Computed values

[r2SCAN] Y2MgIr3Si4 (space group P-4m2) (remark: metallic, and in good metals electrons carry most of the heat): bulk-to-shear modulus ratio = 2.83, longitudinal wave velocity = 5.14 km/s, transverse speed of sound = 2.52 km/s, v_m = 2.83 km/s, Debye temperature θ_D = 326 K, κ_ph,min = 0.85 W/(m·K)
[r2SCAN] tetragonal Y5IrIn4 (space group No. 123) (remark: metallic, and in good metals electrons carry most of the heat): bulk-to-shear modulus ratio = 2.42, longitudinal wave velocity = 3.87 km/s, transverse speed of sound = 2.00 km/s, v_m = 2.24 km/s, Debye temperature θ_D = 227 K, κ_ph,min = 0.51 W/(m·K)
[r2SCAN] cubic Ca3Pt4Al4 (space group No. 217) (remark: metallic, and in good metals electrons carry most of the heat): bulk-to-shear modulus ratio = 4.34, longitudinal wave velocity = 3.96 km/s, transverse speed of sound = 1.66 km/s, v_m = 1.88 km/s, Debye temperature θ_D = 204 K, κ_ph,min = 0.54 W/(m·K)
[r2SCAN+rVV10] monoclinic Ag2HgSiTe2Se2 (space group No. 5): bulk-to-shear modulus ratio = 2.90, longitudinal wave velocity = 2.80 km/s, transverse speed of sound = 1.36 km/s, v_m = 1.53 km/s, Debye temperature θ_D = 151 K, κ_ph,min = 0.34 W/(m·K)
[r2SCAN+U] PbFe3(PO4)(SO4)(OH)6 (space group R3m): bulk-to-shear modulus ratio = 1.55, longitudinal wave velocity = 5.62 km/s, transverse speed of sound = 3.31 km/s, v_m = 3.66 km/s, Debye temperature θ_D = 507 K, κ_ph,min = 1.5 W/(m·K)
[r2SCAN+U+rVV10] WOI3 (space group P42/mnm): bulk-to-shear modulus ratio = 1.51, longitudinal wave velocity = 2.96 km/s, transverse speed of sound = 1.76 km/s, v_m = 1.95 km/s, Debye temperature θ_D = 185 K, κ_ph,min = 0.37 W/(m·K)
[r2SCAN] tetragonal Sr2IrAgC (space group No. 123) (remark: metallic, and in good metals electrons carry most of the heat): bulk-to-shear modulus ratio = 1.95, longitudinal wave velocity = 4.12 km/s, transverse speed of sound = 2.28 km/s, v_m = 2.54 km/s, Debye temperature θ_D = 264 K, κ_ph,min = 0.59 W/(m·K)
[r2SCAN] Y2NiIr3Ga4 (space group P-4m2) (remark: metallic, and in good metals electrons carry most of the heat): bulk-to-shear modulus ratio = 4.23, longitudinal wave velocity = 4.33 km/s, transverse speed of sound = 1.83 km/s, v_m = 2.07 km/s, Debye temperature θ_D = 238 K, κ_ph,min = 0.66 W/(m·K)
[r2SCAN] Cs2RbCo(CN)6 (space group P21/c): bulk-to-shear modulus ratio = 3.08, longitudinal wave velocity = 2.92 km/s, transverse speed of sound = 1.39 km/s, v_m = 1.56 km/s, Debye temperature θ_D = 165 K, κ_ph,min = 0.40 W/(m·K)
[r2SCAN] monoclinic SrCa6Ir (space group No. 15) (remark: metallic, and in good metals electrons carry most of the heat): bulk-to-shear modulus ratio = 1.72, longitudinal wave velocity = 3.31 km/s, transverse speed of sound = 1.90 km/s, v_m = 2.11 km/s, Debye temperature θ_D = 183 K, κ_ph,min = 0.33 W/(m·K)
[r2SCAN] hexagonal Na3Ca3InP4 (space group No. 186): bulk-to-shear modulus ratio = 2.31, longitudinal wave velocity = 4.94 km/s, transverse speed of sound = 2.59 km/s, v_m = 2.90 km/s, Debye temperature θ_D = 297 K, κ_ph,min = 0.67 W/(m·K)
[r2SCAN] rhombohedral Sr3Pd8In (space group No. 160) (remark: metallic, and in good metals electrons carry most of the heat): bulk-to-shear modulus ratio = 3.44, longitudinal wave velocity = 3.91 km/s, transverse speed of sound = 1.79 km/s, v_m = 2.02 km/s, Debye temperature θ_D = 223 K, κ_ph,min = 0.58 W/(m·K)